Computed values

Formula  Symmetry  Case  Theory  Remark  Result
distorted cubic TaN(100) without adsorbates  -  Si atom (bonded to N and 3 C) of intact adsorbed SiMe3(NMe2), coverage 0.65 per nm²  RPBE ΔSCF on r2SCAN+rVV10 geometries  not checked against measurements; the thin slab distorts; the surface is metastable, as it has a lower form; the slab is probably too thin, so it may be 0.4 eV off; at best metastable, as a reacted form is lower; the hole is probably overscreened in this small cell  core-level Si 2p3/2 binding-energy shift (relative to Si bonded to N and 3 C in gaseous SiMe3(NMe2), after adding the adsorbate-free surface's work function) -0.23 eV
Cl substituting for Co at the Σ9 (221)[1-10] symmetric tilt grain boundary in fluorite CoSi2  -  2.36 solute atoms per nm²  PBEsol + Landauer transport  the same calculation in r2SCAN missed its lab check on pure metals' clean boundaries; the solute changed the boundary's structure; may not be converged  specific resistance added to the clean boundary's 1.4 fΩ m²; specific resistance 3.29 fΩ m²; mean electron reflection probability 73.0 %; Landauer conductance per area 0.2216 ×10¹⁵ S/m²
gaseous PtO(OH)  -  name: hydroxooxoplatinum  ωB97M-V//ωB97X-D3(BJ)  -  ground-state spin multiplicity 2
alpha-Al2O3  R-3c  N on O's site next to N on O's site, charge +2, spin 1, about C1 symmetry  DFT-HSE06  -  net spin on all the Al atoms 0.19 electrons; net spin on all the N atoms 1.60 electrons; net spin on all the O atoms 0.22 electrons
chlorine substituting for oxygen in amorphous indium gallium zinc oxide (In:Ga:Zn = 2:2:1)  -  at an O site originally bonded to In at 2.04 Å, In at 2.06 Å, In at 2.07 Å, Fermi level at the conduction band minimum, against ½Cl2 and ½O2  DFT-HSE06  a learned potential made the glass; not checked against measurements; one site in one model  formation energy (charge +1) 2.67 eV; formation energy (charge -1) 4.10 eV
amorphous SiO2 with 4.1 OH per nm²  -  tetrakis(dimethylamido)hafnium adsorbed on a full inhibitor layer of benzotriazole (bound by benzotriazole + OH* → C6H4N3* + H2O; 2.1 per nm²), less one molecule per cell,, 1.45 nm² cell  transition-state theory on ωB97M-V//r2SCAN+rVV10  not checked against measurements; one patch of a glass that a learned potential made; the reference layer relaxed to a lower form; the slab has a lower form; with estimated vibrations  Arrhenius activation energy of molecular desorption (250 °C) 1.03 eV; log10 of the rate constant of molecular desorption in s⁻¹ (150 °C) 8.5; log10 of the rate constant of molecular desorption in s⁻¹ (250 °C) 10.9; log10 of the rate constant of molecular desorption in s⁻¹ (350 °C) 12.5
gaseous SbEt  -  name: ethylantimony  ωB97M-V//ωB97X-D3(BJ)  -  change in the cation's energy on relaxing from the neutral's geometry -0.04 eV; change in the anion's energy on relaxing from the neutral's geometry -0.03 eV
InGaZnO4  P2/m  lithium-for-zinc substitution, Ga and Zn ordered in rows, charge +1, spin 1, about C1 symmetry, nucleus: Ga with 5 O at 1.85 to 2.10 Å, 1.98 Å from the atom with the most spin, mean of 2 alike  DD-PBE0 on HSE06 geometries  the isotropic part lacks core polarization  isotropic ⁶⁹Ga hyperfine coupling a -31.9 MHz; axial ⁶⁹Ga hyperfine coupling b (A∥ = a + 2b) -0.50 MHz